DFT results

BaSrGa2F10 (space group C2); DFT-LDA (remark: doubtful: it includes the strain energy of another functional's geometry); mixing enthalpy with respect to C2/c SrGaF5 and C2/c BaGaF5 2.430 meV/atom